Simulation summary

## gaseous WOCl4(AsH3), name: (arsine)tetrachlorooxotungsten
G0W0@ωB97X-D3(BJ)//ωB97X-D3(BJ) results
remark: not checked against measurements
binding energy of occupied level 7 counted down from the HOMO, degenerate levels counted once: 14.0 eV
binding energy of occupied level 8 counted down from the HOMO, degenerate levels counted once: 14.2 eV
binding energy of occupied level 9 counted down from the HOMO, degenerate levels counted once: 14.6 eV
binding energy of occupied level 10 counted down from the HOMO, degenerate levels counted once: 14.9 eV
binding energy of occupied level 11 counted down from the HOMO, degenerate levels counted once: 14.9 eV
binding energy of occupied level 12 counted down from the HOMO, degenerate levels counted once: 15.1 eV

## gaseous N2F4, name: tetrafluorohydrazine
G0W0@ωB97X-D3(BJ)//ωB97X-D3(BJ) results
binding energy of occupied level 7 counted down from the HOMO, degenerate levels counted once: 19.3 eV